{"formula": "hexafluorobutadiene adsorbed on Ir(111), with a quarter layer of O in fcc hollows (2×2)", "case": "molecular adsorption, coverage 0.98 nm⁻²", "xc": "r2SCAN+rVV10", "remark": "at best metastable, as a reacted form is lower in r2SCAN+rVV10; a bond of the surface opens", "shortest F-Ir bond length between adsorbate and surface [Å]": 2.33, "shortest C-Ir bond length between adsorbate and surface [Å]": 2.07, "shortest C-O bond length between adsorbate and surface [Å]": 1.29, "largest C-C bond length change, adsorbed minus free molecule [Å]": 0.203, "largest Δr(C–F) upon adsorption [Å]": 0.158}